Calculated properties

At the r2SCAN shifted to the HSE06 gap level, ZnSiAsP in Cc shows a refractive index n (λ → ∞) of 3.12, an ε$_∞$ of 9.70, a real part of the complex refractive index at 589 nm of 3.48, a double refraction at long wavelengths of 0.013, a Δn(589 nm) of 0.042 and an optical absorption edge at 1 μm⁻¹ (direct transitions only) of 2.78 eV.
At the r2SCAN+rVV10 shifted to the HSE06 gap level, PmLuSe$_3$ in Cmcm shows a refractive index n (λ → ∞) of 2.76, an ε$_∞$ of 7.60, a real part of the complex refractive index at 589 nm of 3.12, a double refraction at long wavelengths of 0.096, a Δn(589 nm) of 0.227 and an optical absorption edge at 1 μm⁻¹ (direct transitions only) of 2.14 eV.
At the r2SCAN+U shifted to the HSE06 gap level, K2PbUBr8 in P2/m shows a refractive index n (λ → ∞) of 1.77, an ε$_∞$ of 3.15, a real part of the complex refractive index at 589 nm of 1.82, a double refraction at long wavelengths of 0.095, a Δn(589 nm) of 0.107 and an optical absorption edge at 1 μm⁻¹ (direct transitions only) of 3.25 eV.
At the r2SCAN shifted to the HSE06 gap level, Mg$_3$GaAs$_3$ in Pnma shows a refractive index n (λ → ∞) of 3.52, an ε$_∞$ of 12.4, a real part of the complex refractive index at 589 nm of 4.52, a double refraction at long wavelengths of 0.164, a Δn(589 nm) of 0.701 and an optical absorption edge at 1 μm⁻¹ (direct transitions only) of 1.55 eV.
According to r2SCAN+rVV10 shifted to the HSE06 gap, MnSbO2At in P21/m has a refractive index n (λ → ∞) of 2.42, an ε$_∞$ of 5.85, a real part of the complex refractive index at 589 nm of 2.62, a double refraction at long wavelengths of 0.213, a Δn(589 nm) of 0.270 and an optical absorption edge at 1 μm⁻¹ (direct transitions only) of 2.67 eV.
At the r2SCAN+U shifted to the HSE06 gap level, Sr2CoTeO6 in P-1 shows a refractive index n (λ → ∞) of 1.95, an ε$_∞$ of 3.81, a real part of the complex refractive index at 589 nm of 1.99, a double refraction at long wavelengths of 0.017, a Δn(589 nm) of 0.018 and an Abbe number of 32.
According to r2SCAN+U shifted to the HSE06 gap, Ba$_2$FeNbO$_6$ in P$\bar{3}$m1 has a refractive index n (λ → ∞) of 2.17, an ε$_∞$ of 4.73, a real part of the complex refractive index at 589 nm of 2.26, a double refraction at long wavelengths of 0.025, a Δn(589 nm) of 0.030 and an Abbe number of 19.
At the r2SCAN+rVV10 shifted to the HSE06 gap level, IrSe$_2$F in R3m shows a refractive index n (λ → ∞) of 2.97, an ε$_∞$ of 8.84, a real part of the complex refractive index at 589 nm of 3.48, a double refraction at long wavelengths of 0.681, a Δn(589 nm) of 1.064 and an optical absorption edge at 1 μm⁻¹ (direct transitions only) of 2.46 eV.